DFT results

Compound	Space group	System	Theory	Remark	Result
ferroelectric lithium metatantalate	-	magnesium dopant on a tantalum site, using elemental reference phases for the atomic chemical potentials	HSE06	a hybrid suits this metal reservoir poorly; not checked against measurements	formation energy with Fermi level in mid gap 5.05 eV; most stable charge with Fermi level in mid gap -3 e; formation energy with Fermi level at valence band top (charge -3) 13.28 eV
indium mononitride (InN)	-	interstitial phosphorus, using elemental reference phases for the atomic chemical potentials	r2SCAN with HSE06 band edges	an unsure finite-size correction; a lower state may be missing; the guest may have taken a host atom's site; not checked against measurements	formation energy with Fermi level in mid gap -0.24 eV; most stable charge with Fermi level in mid gap 5 e
cubic SrTiO3	Pm-3m	C on Ti's site, with the pure elements as reservoirs	r2SCAN with HSE06 band edges	not checked against measurements	formation energy with Fermi level in mid gap 7.63 eV; most stable charge with Fermi level in mid gap 0.00 e
sinoite (disilicon dinitride oxide)	-	phosphorus dopant on a silicon site, using elemental reference phases for the atomic chemical potentials	rev-vdW-DF2 with HSE06 band edges	not checked against measurements	formation energy with Fermi level in mid gap 3.07 eV; most stable charge with Fermi level in mid gap 1 e
α-AlF3	R-3c	Mo on Al's site, with the pure elements as reservoirs	rev-vdW-DF2 with HSE06 band edges	not checked against measurements	formation energy with Fermi level in mid gap 6.07 eV; most stable charge with Fermi level in mid gap 0.00 e
aluminium arsenide (AlAs)	-	boron dopant on an arsenic site, using elemental reference phases for the atomic chemical potentials	rev-vdW-DF2 with HSE06 band edges	not checked against measurements	formation energy with Fermi level in mid gap 2.87 eV; most stable charge with Fermi level in mid gap -2 e
zinc monoxide (ZnO)	-	magnesium dopant on a zinc site, using elemental reference phases for the atomic chemical potentials	HSE06	not checked against measurements	formation energy with Fermi level in mid gap -2.35 eV; most stable charge with Fermi level in mid gap 0.00 e; formation energy with Fermi level at valence band top (charge 0) -2.35 eV
YAl<sub>3</sub>N<sub>4</sub>	Cm	hafnium dopant on an yttrium site, ordered compound, μ<sub>i</sub> set to the pure elements	rev-vdW-DF2 with HSE06 band edges	not checked against measurements	formation energy with Fermi level in mid gap -1.40 eV; most stable charge with Fermi level in mid gap 1 e
3C-carborundum	F-43m	gallium dopant on a silicon site, using elemental reference phases for the atomic chemical potentials	r2SCAN with HSE06 band edges	not checked against measurements	formation energy with Fermi level in mid gap 2.32 eV; most stable charge with Fermi level in mid gap -1 e
ScAl7N8	Cm	interstitial B, an ordered alloy, with the pure elements as reservoirs	rev-vdW-DF2 with HSE06 band edges	a lower state may be missing; not checked against measurements	formation energy with Fermi level in mid gap 2.87 eV; most stable charge with Fermi level in mid gap 2 e
cubic diamond (carbon)	-	aluminum substitutional, using elemental reference phases for the atomic chemical potentials	r2SCAN with HSE06 band edges	not converged with the cell's size; not checked against measurements	formation energy with Fermi level in mid gap 6.42 eV; most stable charge with Fermi level in mid gap -1 e
gallium monoarsenide (GaAs)	-	interstitial palladium, using elemental reference phases for the atomic chemical potentials	rev-vdW-DF2 with HSE06 band edges	a lower state may be missing; not checked against measurements	formation energy with Fermi level in mid gap 1.36 eV; most stable charge with Fermi level in mid gap 0.00 e
ferroelectric orthorhombic zirconium oxide	-	interstitial manganese, using elemental reference phases for the atomic chemical potentials	rev-vdW-DF2 with HSE06 band edges	a lower state may be missing; not checked against measurements	formation energy with Fermi level in mid gap 2.33 eV; most stable charge with Fermi level in mid gap 2 e
tetragonal perovskite barium titanium oxide	-	indium dopant on a barium site, using elemental reference phases for the atomic chemical potentials	HSE06	the perfect host is probably unstable at 0 K; not checked against measurements	formation energy with Fermi level in mid gap 4.52 eV; most stable charge with Fermi level in mid gap 1 e; formation energy with Fermi level at valence band top (charge +1) 2.83 eV; formation energy with Fermi level at valence band top (charge 0) 5.31 eV; formation energy with Fermi level at valence band top (charge -1) 8.03 eV
indium monoarsenide (InAs)	-	nitrogen dopant on an arsenic site, using elemental reference phases for the atomic chemical potentials	rev-vdW-DF2 with HSE06 band edges	not checked against measurements	formation energy with Fermi level in mid gap 1.13 eV; most stable charge with Fermi level in mid gap 0.00 e
tetraboron carbide (B<sub>4</sub>C)	Cm	hydrogen dopant on a carbon site, Wyckoff site 2a, coordination number 4 with B ligands, mean distance 1.56 Å, each chemical potential equal to the energy per atom of the pure element	rev-vdW-DF2 with HSE06 band edges	not checked against measurements	formation energy with Fermi level in mid gap 1.63 eV; most stable charge with Fermi level in mid gap -1 e
silicon carbodiimide nitride (Si<sub>2</sub>CN<sub>4</sub>)	Aea2	interstitial sodium, using elemental reference phases for the atomic chemical potentials	rev-vdW-DF2 with HSE06 band edges	a lower state may be missing; not checked against measurements	formation energy with Fermi level in mid gap -0.60 eV; most stable charge with Fermi level in mid gap 1 e
monoclinic hafnium dioxide	-	interstitial silver, using elemental reference phases for the atomic chemical potentials	rev-vdW-DF2 with HSE06 band edges	a lower state may be missing; not checked against measurements	formation energy with Fermi level in mid gap 4.37 eV; most stable charge with Fermi level in mid gap 1 e
IGZO (ZnInGaO<sub>4</sub>)	R3m	calcium dopant on a gallium site, using elemental reference phases for the atomic chemical potentials	r2SCAN with HSE06 band edges	not checked against measurements	formation energy with Fermi level in mid gap -0.04 eV; most stable charge with Fermi level in mid gap -1 e
alpha-trisilicon tetranitride	-	phosphorus dopant on a silicon site, substitutional on Wyckoff site 6c, surrounded by 4 nitrogen atoms at a mean 1.73 Å, atoms taken from and returned to the pure elements	HSE06	not checked against measurements	formation energy with Fermi level in mid gap 2.95 eV; most stable charge with Fermi level in mid gap 1 e; formation energy with Fermi level at valence band top (charge +1) -0.12 eV; formation energy with Fermi level at valence band top (charge -1) 8.39 eV
rhombohedral germanium(II) telluride	-	erbium dopant on a germanium site, using elemental reference phases for the atomic chemical potentials	rev-vdW-DF2 with HSE06 band edges	the guest's 4f shell is frozen; not checked against measurements	formation energy with Fermi level in mid gap -2.27 eV; most stable charge with Fermi level in mid gap 1 e
rutile (titanium(IV) oxide)	-	arsenic dopant on a titanium site, using elemental reference phases for the atomic chemical potentials	r2SCAN with HSE06 band edges	not checked against measurements	formation energy with Fermi level in mid gap 5.84 eV; most stable charge with Fermi level in mid gap 1 e
ordered In<sub>0.75</sub>Al<sub>0.25</sub>As	P-43m	interstitial tungsten, ordered compound, μ<sub>i</sub> set to the pure elements	r2SCAN+rVV10 with HSE06 band edges	a lower state may be missing; not checked against measurements	formation energy with Fermi level in mid gap 4.90 eV; most stable charge with Fermi level in mid gap 2 e
ordered Ga<sub>0.125</sub>Al<sub>0.875</sub>N	Cm	arsenic dopant on a gallium site, ordered compound, μ<sub>i</sub> set to the pure elements	HSE06	not checked against measurements	formation energy with Fermi level in mid gap 3.45 eV; most stable charge with Fermi level in mid gap 2 e; formation energy with Fermi level at valence band top (charge +2) -1.78 eV; formation energy with Fermi level at valence band top (charge 0) 4.71 eV; formation energy with Fermi level at valence band top (charge -2) 13.77 eV
HfZrO4	P-1	S on O's site, an ordered alloy, on the 2i site with 1 Hf + 2 Zr + 1 O neighbours at a mean 2.20 Å, with the pure elements as reservoirs	r2SCAN with HSE06 band edges	not checked against measurements	formation energy with Fermi level in mid gap 5.06 eV; most stable charge with Fermi level in mid gap 0.00 e
orthorhombic germanium(II) selenide	-	nitrogen dopant on a selenium site, using elemental reference phases for the atomic chemical potentials	rev-vdW-DF2 with HSE06 band edges	not checked against measurements	formation energy with Fermi level in mid gap 1.43 eV; most stable charge with Fermi level in mid gap -1 e
β-gallia	-	cerium dopant on a gallium site, 4i lattice site bonded to 6 O, mean bond length 2.00 Å, formation energies referenced to the elements in their standard phases	HSE06	a hybrid suits this metal reservoir poorly; not checked against measurements	formation energy with Fermi level in mid gap -4.01 eV; most stable charge with Fermi level in mid gap 1 e; formation energy with Fermi level at valence band top (charge +1) -6.12 eV; formation energy with Fermi level at valence band top (charge 0) -2.86 eV
A-type lanthanum(III) oxide	-	yttrium dopant on a lanthanum site, using elemental reference phases for the atomic chemical potentials	rev-vdW-DF2 with HSE06 band edges	not checked against measurements	formation energy with Fermi level in mid gap -0.12 eV; most stable charge with Fermi level in mid gap 0.00 e
ferroelectric lithium metaniobate	-	titanium dopant on a lithium site, using elemental reference phases for the atomic chemical potentials	HSE06	a hybrid suits this metal reservoir poorly; not checked against measurements	formation energy with Fermi level in mid gap -4.54 eV; most stable charge with Fermi level in mid gap 3 e; formation energy with Fermi level at valence band top (charge +3) -12.38 eV; formation energy with Fermi level at valence band top (charge +2) -8.64 eV; formation energy with Fermi level at valence band top (charge +1) -4.07 eV; formation energy with Fermi level at valence band top (charge 0) 0.60 eV
bixbyite indium sesquioxide	-	yttrium dopant on an indium site, at the 24d position, 6 × O at ⟨d⟩ = 2.19 Å, all Δμ = 0 relative to the elements	HSE06	a hybrid suits this metal reservoir poorly; not checked against measurements	formation energy with Fermi level in mid gap -5.00 eV; most stable charge with Fermi level in mid gap 0.00 e; formation energy with Fermi level at valence band top (charge 0) -5.00 eV
wurtzite GaN	P63mc	vanadium (V, which isn't a vacancy) on Ga's site, with the pure elements as reservoirs	HSE06	a hybrid suits this metal reservoir poorly; not checked against measurements	formation energy with Fermi level in mid gap -0.79 eV; most stable charge with Fermi level in mid gap 1 e; formation energy with Fermi level at valence band top (charge +2) -3.40 eV; formation energy with Fermi level at valence band top (charge +1) -2.40 eV; formation energy with Fermi level at valence band top (charge 0) -0.69 eV
2H-WS2	P63/mmc	Bi on S's site, with the pure elements as reservoirs	r2SCAN+rVV10 with HSE06 band edges	not converged with the cell's size; not checked against measurements	formation energy with Fermi level in mid gap 2.75 eV; most stable charge with Fermi level in mid gap -1 e